Calculated properties

| Formula | Space group | System | Theory | Remark | Result |
|---|---|---|---|---|---|
| NbRu6Ta | #139 | neutral V(Nb), 32 atoms per supercell | PBEsol | - | density of states within about 0.4 eV of the Fermi level 1.162 states/eV per atom |
| MgLa2Al7 | P-4m2 | Si substituting for Al (site 2 of 5), 1 in 28 | r²SCAN | - | density of states within about 0.4 eV of the Fermi level 0.446 states/eV per atom |
| AgAu4Ba2Si3 | #115 | neutral V(Ba), 30 atoms per supercell | TM | - | density of states within about 0.4 eV of the Fermi level 0.441 states/eV per atom |
| Au3La3Zn8 | #2 | neutral Au(i), 28 atoms per supercell | SG4 | - | density of states within about 0.4 eV of the Fermi level 0.501 states/eV per atom |
| Re3Ti5 | #25 | - | HSEsol | - | density of states within about 0.4 eV of the Fermi level 0.763 states/eV per atom |
| Ti4GaC2S | P-6m2 | neutral S-on-C antisite, 32-atom cell | PBEsol | - | density of states within about 0.4 eV of the Fermi level 0.346 states/eV per atom |
| Hf2Zr6AsP7 | P4/mmm | far pair | r2SCAN+rVV10 | - | density of states within about 0.4 eV of the Fermi level 0.426 states/eV per atom; interaction energy of the pair (negative for attraction) 0.066 eV |
| Sr4BiTe3 | Pm-3m | neutral Bi-on-Sr antisite (next to 6 Te), 32-atom cell | r2SCAN+SOC | - | density of states within about 0.4 eV of the Fermi level 0.383 states/eV per atom |
| HfCoSi | Pnma | Nb substituting for Hf, 1 in 8 | PBEsol | - | density of states within about 0.4 eV of the Fermi level 0.671 states/eV per atom |
| CrRh | #123 | Pd(Rh), substitution level 1/16 | HSE06 | - | density of states within about 0.4 eV of the Fermi level 0.506 states/eV per atom |
| C5MoNbW3 | #156 | neutral V(Mo), 40 atoms per supercell | optB86b-vdW | - | density of states within about 0.4 eV of the Fermi level 0.316 states/eV per atom |
| Al5RuTi | #123 | Zr(Ti), substitution level 1/4 | r²SCAN | - | density of states within about 0.4 eV of the Fermi level 0.379 states/eV per atom |
| GaIr4Y4 | #12 | - | PBEsol | - | density of states within about 0.4 eV of the Fermi level 0.581 states/eV per atom |
| C3N4Nb7 | #187 | B(C) (site 2 of 2), with 16.7% boron | PBEsol | - | density of states within about 0.4 eV of the Fermi level 0.474 states/eV per atom |
| Zr4C2SbS | P-6m2 | Sc substituting for Zr (site 1 of 2), 1 in 16 | MS-B86bl | - | density of states within about 0.4 eV of the Fermi level 0.379 states/eV per atom |
| Y5CS5 | P-1 | - | r2SCAN+SOC | - | density of states within about 0.4 eV of the Fermi level 0.201 states/eV per atom |
| S3Zr2 | #148 | - | AM05 | - | density of states within about 0.4 eV of the Fermi level 0.456 states/eV per atom |
| Ag3Cu2 | I4/mmm | Ni substituting for Cu, 1 in 10 | HISS | - | density of states within about 0.4 eV of the Fermi level 0.209 states/eV per atom |
| Al16Pt7Ti6 | #225 | Hf(Ti), substitution level 1/6 | PBEsol | - | density of states within about 0.4 eV of the Fermi level 0.323 states/eV per atom |
| rhombohedral LaNiO3 | - | vanadium dopant on a nickel site, with 12.5% vanadium | HSE06 | doubtful | density of states within about 0.4 eV of the Fermi level 0.000 states/eV per atom |
| PdPt5Se12 | #12 | As(Se) (site 4 of 4), substitution level 1/24 | LDA | - | density of states within about 0.4 eV of the Fermi level 0.245 states/eV per atom |
| NaSr2Ta3O9 | P-3m1 | - | HSEsol | - | density of states within about 0.4 eV of the Fermi level 0.165 states/eV per atom |
| Ba2CuPtZn6 | #166 | Li(Zn), substitution level 1/18 | HSE06 | - | density of states within about 0.4 eV of the Fermi level 0.446 states/eV per atom |
| D019 WCo3 | P63/mmc | - | BEEF-vdW | - | density of states within about 0.4 eV of the Fermi level 0.833 states/eV per atom; spin polarisation near the Fermi level -7.67 %; largest spin moment on one atom 0.389 μB |
| C40 NbSi2 | P6422 | - | r2SCAN+rVV10 | - | density of states within about 0.4 eV of the Fermi level 0.304 states/eV per atom |
| HfSn2Ta2Zr | #42 | - | HSE06 | - | density of states within about 0.4 eV of the Fermi level 0.399 states/eV per atom |
| As3Ca2Cu4Ge | #21 | - | r2SCAN+SOC | - | density of states within about 0.4 eV of the Fermi level 0.273 states/eV per atom |
| PtTa2S2Se4 | - | sheet | r²SCAN | - | density of states within about 0.4 eV of the Fermi level 0.133 states/eV per atom |
| AlGaSc | #187 | Ge(Ga), substitution level 1/12 | HISS | - | density of states within about 0.4 eV of the Fermi level 0.277 states/eV per atom |
| Ge2LaMgRh | #119 | - | OFR2 | - | density of states within about 0.4 eV of the Fermi level 0.526 states/eV per atom |
| Heusler AlCo2Ti | - | Hg(Al), substitution level 1/8 | r2SCAN+rVV10 | - | density of states within about 0.4 eV of the Fermi level 0.423 states/eV per atom; spin polarisation near the Fermi level 58.18 %; net spin moment of the cell 7.073 μB; largest spin moment on one atom 0.818 μB |
| Ni2PtRuSi8 | #2 | - | optB86b-vdW | - | density of states within about 0.4 eV of the Fermi level 0.261 states/eV per atom |